First-principles data

Compound	Space group	System	Theory	Remark	Result
Ti4Ta4W3(1 1 0) surface	C2/m	4.5 Å film	hybrid DFT (HSE06)	-	work function 4.38 eV
Ag4Pd2InSb	Immm	-	hybrid DFT (HSE06)	-	density of states N(E) averaged over approximately EF ± 0.4 eV 0.324 states/eV per atom
VCrRuGa	F-43m	-	PET-OMat-S (machine-learned potential)	-	atomic volume 13.5 Å³ per atom
Fe2Ir(0 0 1) surface	Cmcm	8.0 Å film	DFT (PBEsol)	not the ground state; doubtful	work function 5.14 eV
Sc4TiO4Se4(1 0 0) surface	C2/m	6.6 Å film	vdW-DF-C09	-	calculated band gap 0.00 eV
LuF3	Pm-3m	neutral H interstitial, 32-atom cell	r2SCAN+D3(BJ)	-	total spin moment ms of the cell 1 Bohr magnetons; maximum site-projected spin moment 0.903 Bohr magnetons
Zr2TiSe6	-	neutral Ti-on-Zr antisite in a sheet, 36-atom cell, from the pure elements	MACE-MPA-0 (machine-learned potential)	-	defect formation enthalpy ΔHf 0.65 eV
TaW2Mo	F-43m	neutral Ta vacancy, 32-atom cell, from the pure elements	PET-MAD-S 1.6 (machine-learned potential)	-	defect formation enthalpy ΔHf 3.67 eV
HfTi2GeO8	Pm	neutral H interstitial, 24-atom cell, from the pure elements	DFT (PBEsol)	doubtful	defect formation enthalpy ΔHf 0.80 eV
TaWSi(0 1 0) surface	Ima2	12.0 Å film	PET-MAD-S 1.6 (machine-learned potential)	-	surface energy 3.36 J/m^2
Pt2Pd3Cu	P4/mmm	-	vdW-DF3-opt2	-	density of states N(E) averaged over approximately EF ± 0.2 eV 1.577 states/eV per atom
KAuCdS2(0 1 0) surface	P2/c	16.0 Å film	SCAN+rVV10	-	ionization potential 5.09 eV
copper germanide (Cu3Ge)	Pm-3m	-	vdW-DF3-opt2	-	density of states N(E) averaged over approximately EF ± 0.4 eV 0.332 states/eV per atom
thortveitite-type indium disilicate	-	Mn at the In position, 1 in 6	AK13	-	total spin moment ms of the cell 4 Bohr magnetons; maximum site-projected spin moment 3.864 Bohr magnetons
TiTa	P4/nmm	(001) surface, 12.9 Å film	EAM (force field)	-	surface energy 1.25 J/m^2
InSiTe3	P-31m	-	DFT (r2SCAN)	-	calculated largest eigenvalue gap in the neighborhood of the Fermi level 0.670 eV; calculated energy of the lowest unoccupied state relative to the highest occupied state 0.670 eV